formula; symmetry; case; functional; remark; result
a free-standing (100) film of 7 cation layers cut from rock salt (Fm-3m) MgO; -; 3×3 cell, bare, doped with 1 Sr for Mg per 79 Å² cell, dopants in the outermost cation layer; one-shot HSE06 on r2SCAN+rVV10 orbitals and geometries; "not checked against measurements; the k-mesh can miss a band edge"; "depth of the valence band maximum below the vacuum level of the face near the dopants 5.21 eV; ionization energy I of the face farther from the dopants 6.27 eV; E_EA at the dopant-side face 0.90 eV; far-side electron affinity 1.95 eV; calculated energy gap (counting any surface states) 4.3 eV"
gas-phase dissociation Cu(nacnac)(PF3) → Cu(nacnac) + PF3; -; nacnac: N,N'-dimethyl-2,4-pentanediiminato; ωB97M-V//ωB97X-D3(BJ); not checked against measurements; bond dissociation energy at 0 K 1.18 eV
a-GaZnO (Ga:Zn = 5:1); -; Ga atom (bonded to 4 O at 1.82 to 1.92 Å) (the highest in coupling of 3 such), defect-free, quenched sample 6; r2SCAN with semicore states; "such values missed their lab check; a learned potential made the glass"; ⁷¹Ga quadrupolar coupling constant C_Q 15.8 MHz
a-InGaO (In:Ga = 3:1); -; "In atom (bonded to 6 O; 3.42 Å from the defect) at an O vacancy holding two H (charge 0; as two H on metals; the missing O was bonded to 3 In and 1 Ga; nearest metals Ga at 2.1 Å, In at 2.2 Å, In at 2.2 Å, In at 2.3 Å and In at 3.6 Å)"; LAK on r2SCAN geometries; "such values missed their lab check, which had only other elements; a learned potential made the glass"; ¹¹⁵In NMR quadrupolar coupling parameter C_Q 255 MHz
amorphous In-Ga-Zn oxide (In:Ga:Zn = 5:1:3); -; "O atom (bonded to 3 In and 1 Zn; 3.34 Å from the defect) at an O vacancy holding one H (charge -1; as H on metal; the missing O was bonded to 3 In and 1 Zn; nearest metals In at 2.0 Å, In at 2.0 Å, Zn at 2.3 Å, In at 2.5 Å and In at 3.7 Å)"; r²SCAN; "such values missed their lab check; a learned potential made the glass; it may ionize in a larger cell; metals trap two of the electrons, and in HSE06 such forms are almost never as stable as charge +1"; "oxygen-17 quadrupolar coupling C_Q -2.88 MHz; EFG asymmetry parameter η 0.36"
IrAl intermetallic; Pm-3m, #221; randomly distributed N interstitials, 11.8 per 100 lattice sites, begun on the site that a DFT search chose; r2SCAN on PBEsol geometries; "the interstitials may not be on their most stable site; many interstitials left their starting site; not fully relaxed"; Fermi-level DOS per atom 0.20 states/(eV atom)
hydroxylated (101) face of α-cristobalite SiO2 with 4.9 OH nm⁻² present as single silanols; -; band of the O-H stretch of weakly hydrogen-bonded OH bonded to Si (4 modes per cell) at the reacting site before the step O-MoOCl3* + NH3 → O-MoOCl2(NH2)* + HCl (earlier: MoOCl4 binds at O-H and loses Cl as HCl), 1.6 nm² cell; rev-vdW-DF2; -; average bond length for the stretching mode 0.975 Å
amorphous In-Ga oxide (In:Ga = 2:1); -; "O atom (bonded to 3 In and 1 Ga; 3.09 Å from the defect) at an O vacancy (charge 0; the missing O was bonded to 2 In and 1 Ga; nearest metals In at 1.6 Å, Ga at 1.7 Å, In at 2.6 Å, In at 3.3 Å and In at 3.6 Å)"; HSE06 on r2SCAN geometries; "such values missed their lab check; a learned potential made the glass; the sign means little, as η is near 1"; oxygen-17 quadrupolar coupling C_Q 2.25 MHz
V_O near the SiO2/Si0.5Ge0.5(001) interface, Si0.5Ge0.5 strained to Si; -; 2.0 Å into the amorphous SiO2 from interface 1, total charge +1, reaction: among the atoms of Si-H-Si, a step that breaks Si-H and forms Si-Si and O-H; r²SCAN; "one path at one site in one model; a more direct path may be much lower; not checked against measurements"; energy barrier from the initial state to the transition state 2.70 eV
hydroxylated α-Al2O3 (0001) facet with bridge-bonded OH at a surface concentration of 15.3/nm²; -; "C atom (in C6H17HfN2O; bonded to 3 H and N; one of 2 alike) of the adsorbed product of the step O-Hf(NEtMe)3* + H2O → O-Hf(NEtMe)2(OH)* + HNEtMe (earlier: Hf(NEtMe)4 binds at O-H and loses NEtMe as HNEtMe), coverage 0.73 per nm²"; r2SCAN ΔSCF on r2SCAN+rVV10 geometries; "not checked against measurements; the product may have lower forms"; "core-level shift of C 1s, referenced to C bonded to 3 H and N in isolated Hf(NEtMe)4, mean of 4 such atoms -1.31 eV; C 1s ΔE_i, initial-state part, relative to C bonded to 3 H and N in gaseous Hf(NEtMe)4, averaged over 4 such atoms -0.62 eV; final-state part of the C 1s binding-energy shift vs. the mean of 4 C atoms bonded to 3 H and N in gas-phase Hf(NEtMe)4 -0.69 eV"
GaN(0001) fully capped at the top Ga atoms by NH2 (three in four) and NH3 (one in four); -; recoil ejection of NH3 from the surface, kick along the outward normal to the group NH3 as a whole, which has 1 N-Ga bond to the surface and whose N lies 0.55 Å below the highest atom, 1.05 nm² cell at 0 K, one trajectory after a recoil of 2.521 eV; r2SCAN molecular dynamics; may be off, as the trajectory didn't conserve energy well; surface-normal KE of NH3 at 134.8 fs 0.28 eV
Ta2C; P-3m1; Cl migration by the interstitial mechanism, at rest Cl takes a site of C and pushes that atom out, in the fastest direction, within the (001) plane; r2SCAN + harmonic transition-state theory; "not checked against measurements; the lowest interstitial has a host atom off its site, which may take a high barrier to reach; in the undisturbed crystal it would dissolve less, bind to vacancies more strongly and perhaps move faster; one saddle of the network is mostly a move of host atoms, with an assumed prefactor; one hop wasn't confirmed by a DFT saddle, so a barrier may be higher; most of the impurity would be trapped at vacancies, so a measured diffusivity would be lower; reaching this path from the most stable site may cost more"; "log10 diffusivity (m²/s, T = 100 °C) -39.0; log10 diffusivity (m²/s, T = 400 °C) -25.0; log10 diffusivity (m²/s, T = 800 °C) -18.5; activation energy for diffusion from the Arrhenius slope at 400 °C 2.33 eV; log10 of the diffusion pre-exponential factor D_0 (m²/s) at 400 °C -7.6"
threefold-coordinated Si atom bonded to two N and one O, close to the Si4O5N2/Si(001) interface; -; 1.9 Å into the amorphous Si4O5N2 from interface 1, total charge 0, reaction: Si-F + H2O → Si-OH + HF; HISS + transition-state theory with a kT/h prefactor; "one path at one site in one model; not checked against measurements"; "common logarithm of the forward rate coefficient in s⁻¹, with zero-point correction, at 125 °C -12.1; common logarithm of the forward rate coefficient in s⁻¹, with zero-point correction, at 400 °C -1.6; log10 k_r (s⁻¹, ZPE-corrected, T = 125 °C) -8.7; log10 k_r (s⁻¹, ZPE-corrected, T = 400 °C) 0.4"
amorphous mixed oxide of indium, gallium and zinc in the atomic proportions 2:3:1; -; "Ga atom (bonded to 4 O; 3.35 Å from the defect) at interstitial H (charge -1; as H on metal; nearest metals Ga at 1.6 Å, In at 1.9 Å, Ga at 2.9 Å, In at 3.3 Å and Ga at 3.4 Å)"; r²SCAN; "such values missed their lab check; a learned potential made the glass; usually not the lowest form at this charge; includes a lasting rearrangement of the glass"; "⁷¹Ga quadrupolar coupling constant C_Q 30.5 MHz; EFG asymmetry parameter η 0.35"
m-HfO2; -; Ca atom occupying a Hf lattice site complexed with a C atom occupying an O lattice site, charge +2, on the O site with 3 Hf at 2.04 to 2.14 Å, atom: O with 1 C at 1.30 Å, 1 Ca at 2.35 Å and 2 Hf at 2.40 to 2.72 Å, 1.3 Å from the defect; r2SCAN ΔSCF; such values missed their lab check; "O 1s binding energy shift with respect to the corresponding site in the pristine bulk 2.88 eV; O 1s core-level shift with respect to the site-averaged pristine bulk value 2.63 eV; O 1s initial-state CLS vs. the equivalent site in defect-free bulk 2.58 eV; final-state relaxation contribution to the O 1s BE shift from the perfect-lattice value at the same site 0.30 eV"
otherwise Cl-covered Ge(001)-2×1; -; reaction CH3* + H* → CH4(g) (recombinative desorption) at the two atoms of one dimer (Ge-CH3 and Ge-H), 2.56 nm² cell; transition-state theory on HSE06-D3(BJ)//r2SCAN+rVV10; r2SCAN+rVV10 missed its lab check on barriers; "log k (base 10, s⁻¹) relative to the beginning of the reaction pathway, T = 300 °C -6.8; log k (base 10, s⁻¹) relative to the beginning of the reaction pathway, T = 400 °C -3.7; log k (base 10, s⁻¹) relative to the beginning of the reaction pathway, T = 500 °C -1.4"
a-InGaO (In:Ga = 1:2); -; O atom (bonded to 2 In and 1 Ga at 1.84 to 2.17 Å), defect-free, quenched sample 5; r2SCAN with semicore states; "such values missed their lab check; a learned potential made the glass"; oxygen-17 quadrupolar coupling C_Q 5.06 MHz
clean rutile GeO2(110); -; ordered monolayer of the alcohol C18H38O (R-OH → RO* + H*, R = octadecyl, H* on a surface anion), 4.2 molecules per nm², 3 per cell; optB88-vdW on rev-vdW-DF2 geometries; "not checked against measurements; sensitive to the slab's thickness; protons moved, so the layer isn't quite the equation's product"; reaction energy per molecule relative to the uncoated surface and gas-phase molecules (negative = favorable) -3.37 eV
TiSi2; Cmcm; Zr migration by the vacancy mechanism, on Ti's site, paired with a vacancy of Ti, axes a < c < b; RPBE on r2SCAN geometries; "the same calculation in r2SCAN missed its lab check; an upper bound"; diffusion activation energy at constant vacancy concentration 5.08 eV
the intermediate in the aqueous cleavage of the Ta-O bond of TaO(OH)2-OTaO(OH)2 (a cluster model of Ta2O5) by HF; -; "1 further explicit water, etchant at 1 mol/L, a path on which the metal first binds the new group; at this point: with the bond whole and a new group other than water on the metal"; ωB97M-V/SMD//B3LYP-D4; -; "Ta(central)–O(leaving) Wiberg index 0.72; IAO partial charge of the central Ta 2.03 e; IAO partial charge of the leaving oxygen atom -0.82 e; Wiberg bond index of the newly formed Ta–F bond 0.63"
ordered Sc0.125Al0.875N; Cm, #8; Bi atom occupying a Sc lattice site, an ordered alloy, with the pure elements as reservoirs; HSE06; "a hybrid suits this metal reservoir poorly; not checked against measurements"; E_form at the VBM (q = -2) 17.80 eV
Cl adatom on Au(100); -; -; PBEsol; not checked against measurements; energy of adsorption from the free atom (negative for stable adsorption) -2.937 eV
isolated Hf adatom at a close-packed step edge of Cu(100); -; -; transition-state theory on RPBE with r2SCAN+rVV10's prefactor; "the same calculation in r2SCAN+rVV10 missed its lab check on barriers; the adatom is metastable, as it's lower once it enters or rearranges the surface; the prefactor is assumed, and may be tenfold off"; "single-path rate of adatom descent at the step via atomic exchange at 25 °C 4.5e+08 s⁻¹; single-path rate of adatom descent at the step via atomic exchange at 100 °C 2.4e+09 s⁻¹; single-path rate of adatom descent at the step via atomic exchange at 250 °C 1.6e+10 s⁻¹; single-path rate of adatom descent at the step via atomic exchange at 400 °C 4.5e+10 s⁻¹"
aqueous conversion of [Ce(O2)(H2O)7]²⁺ (distorted tricapped trigonal prismatic, singlet, ligand bound by 2 O) to [Ce(O2)(H2O)6]²⁺ (dodecahedral, singlet, ligand bound by 2 O); -; "balanced by liquid water; ligand, in any protonation state: peroxide"; LC-ωPBE-D3(BJ)/SMD//B3LYP-D4 with no outer waters; not checked against measurements; Gibbs energy change under standard-state conditions at 25 °C -11.2 kJ/mol